Simulation summary

At the PET-OMat-S (machine-learned potential) level, SiO2 (Pna21) (+2.4% uniaxial strain along [010]) shows a strain energy of 1.582 meV/atom and a uniaxial normal stress (compression negative) of 1.369 GPa.

At the r2SCAN level, an ultrathin sheet of ordered W0.5Mo0.5Se2 (+2% equibiaxial in-plane strain) shows a strain energy of 11.11 meV/atom and an average in-plane stress (tensile positive) of 2.780 N/m.